methylated amorphous SiO₂ with 2.8 Si-CH₃/nm² and 1.4 OH/nm² (model of SiOCH), reaction O-H* + Si(NCO)4 → O-Si(NCO)3* + HNCO, 1.45 nm² supercell, gas pressure 10 Pa by transition-state theory on r2SCAN+rVV10 (remark: not checked against measurements; one patch of a glass that a learned potential made; the slab may have a lower form) => Arrhenius activation energy for product desorption into the gas phase at 250 °C 0.36 eV, log10(A_des / s⁻¹) for the gaseous product at 250 °C 15.3, log10(k_des/s⁻¹) of the gaseous product at 250 °C 11.8
bare Cu(111), reaction [C4H9S]* + AlEt3 → Et* + [C4H9S]AlEt2 (AlEt3 = triethylaluminium) at a full inhibitor layer of butanethiol (bound by BuSH → C4H9S* + ½ H2; 6.1 per nm²), 1.48 nm² cell, gas at 10 Pa by transition-state theory on optB88-vdW//r2SCAN+rVV10 (remark: not checked against measurements; a surface atom is drawn up, over an unknown barrier; with estimated vibrations) => Arrhenius activation energy for product desorption into the gas phase at 250 °C 1.03 eV, log10(k_des/s⁻¹) of the gaseous product at 250 °C 8.6